Si3H, ultrathin sheet, strained +1% along both in-plane axes by BLYP -> strain energy 1.782 meV atom⁻¹, mean normal membrane stress (tension positive) 1.910 N/m
NiAuAg6In4 (space group #8), (010) in-plane biaxial strain of +2%, no out-of-plane cell relaxation by PET-OMAD-S (machine-learned potential) -> strain energy 8.490 meV atom⁻¹, mean biaxial stress (tension positive) 3.632 GPa
Sc3GaAlN5 (space group #107), (001) in-plane biaxial strain of +1.5%, no out-of-plane cell relaxation by DFT (PBEsol) -> strain energy 6.774 meV atom⁻¹, mean biaxial stress (tension positive) 6.944 GPa
In2GaSb3 (space group #156), biaxially strained by +1% in the (0001) plane by DFT (PBEsol) -> strain energy 1.741 meV atom⁻¹, mean biaxial stress (tension positive) 0.872 GPa
InGaPAs (space group #115), biaxially strained by -3.6% in the (110) plane by DFT (PBE) -> strain energy 20.89 meV atom⁻¹, mean biaxial stress (tension positive) -3.877 GPa
ZrPtSe2Te2, ultrathin sheet, strained +3% along both in-plane axes by PET-OMAD-S (machine-learned potential) -> strain energy 13.48 meV atom⁻¹, mean normal membrane stress (tension positive) 1.714 N/m
In2AsP (space group P-4m2), +1% uniaxial strain along [001] by DFT (PBE) -> strain energy 0.443 meV atom⁻¹, applied uniaxial stress (σ > 0 for tension) 0.508 GPa
Ga5AlAs6 (space group #146), biaxially strained by +2.4% in the (0001) plane by DFT (PBEsol) -> strain energy 12.74 meV atom⁻¹, mean biaxial stress (tension positive) 3.588 GPa